With transition-state theory on rev-vdW-DF2//r²SCAN+rVV10, we obtain for the reaction [C6H6N]* + Ru(tmm)(CO)3 → [C6H6N]Ru(tmm)(CO)2* + CO (Ru(tmm)(CO)3 = tricarbonyl(trimethylenemethane)ruthenium) at a full inhibitor layer of aniline (bound by aniline → C6H6N* + H*; 1.4 per nm²), less one molecule per cell, on dehydrated amorphous SiO2 with 1.4 free OH groups per nm² and strained, exposed Si atoms (A = 1.45 nm², P = 10 Pa) (remark: not checked against measurements; an unconfirmed saddle; one patch of a glass that a learned potential made; the slab has a lower form; with estimated vibrations) a lg(k/s⁻¹) for the reaction starting from the adsorbed state, 250 °C of -7.0. With r²SCAN+rVV10, we obtain for F/Al(111) (single adatom) a nearest-neighbour distance to Al at the saddle point for the most facile hop of 1.76 Å, a Δz from the clean surface's topmost atom, at the saddle point of the hop with the lowest activation energy of 1.53 Å and a Hirshfeld spin moment (absolute value) of the diffusing adatom at the top of the lowest hopping barrier of 0.00 μB. With r2SCAN, we obtain for an O atom (bonded to 1 In and 3 Zn; 3.75 Å from the defect) at an O vacancy holding two H (charge +2; as one H on metal and a hydroxyl; the missing O was bonded to 1 Ga and 3 Zn; nearest metals Zn at 1.8 Å, Zn at 1.9 Å, Zn at 2.7 Å, Ga at 3.1 Å and In at 3.4 Å) in InGaZnO4 (amorphous) (remark: not checked against measurements; a learned potential made the glass; without the cell's charged background, about 0.2 eV higher per unit of positive charge; with the core hole its sign may differ) an initial-state O 1s core-level shift (CLS) from the mean O binding energy in the defect-free film of 0.10 eV and an initial-state O 1s core-level binding energy shift relative to the same atom in the defect-free structure of 0.20 eV. With HSE06, we obtain for an interstitial H atom complexed with La on the Hf site in monoclinic HfO2 (charge +1, spin 1/2, about C1 symmetry, nucleus: O with 1 O at 2.09 Å and 4 Hf at 2.20 to 2.47 Å, 2.09 Å from the atom with the most spin) an isotropic ¹⁷O HFCC of -75.7 MHz, a ¹⁷O dipolar hyperfine coupling T (A∥ = a_iso + 2T) of -74.0 MHz, a nuclear quadrupole coupling constant of ¹⁷O of -7.18 MHz, a η of 0.05, a spin-up minus spin-down electron count in the atom's Voronoi cell of 0.454 electrons and a PAW-sphere s spin population of the atom of 0.012 electrons. With RPBE, we obtain for iron cluster (n = 5) on a bare TiN(100) substrate (adsorbed without reacting with the surface) (remark: the same calculation in r2SCAN+rVV10 missed its lab check; its magnetic state differs between methods) an energy of the heaped or upright form less the flat-lying form of -0.80 eV. Calculations on a short-circuited Pt(001)/PbTiO3(001)/Pt(001) capacitor with a tetragonal P4mm film (abrupt interfaces, fcc Pt metal strained to match a single-domain, TiO2-terminated film of 17 cation planes, biaxial film strain -2%) with PBEsol on r²SCAN+rVV10 geometries (remark: the same calculation in HSE06 missed its lab check) yield an electron barrier height for polarization directed away from the interface of 0.98 eV, an electron Schottky barrier height with polarization pointing toward the interface of 1.21 eV, a hole SBH at the interface on the tail side of the polarization vector of 0.77 eV and a p-type SBH (polarization into the interface) of 0.53 eV. Calculations on Zn on the Ga site complexed with C on the O site in monoclinic Ga2O3 (defect charge +3, Ga site with CN = 4 and O site with CN = 3, C1 point symmetry) with r2SCAN yield an average C–O bond length over 3 bonds to the defect C of 1.290 Å and a net integrated spin magnetization of 0 μB. With LDA, we obtain for wurtzite-type ZnO containing In at 12.5% of cation sites and charge-balancing cation vacancies at 6.25% of cation sites (stress-free, Zn39In6O48 SQS supercell, one configuration) (remark: not checked against measurements) an a lattice parameter of 3.247 Å and a cell parameter c of 5.096 Å.